Simulation summary

rutile-type silicon(IV) oxide
functional: LDA
energy relative to the C2221 structure: -62.40 meV/atom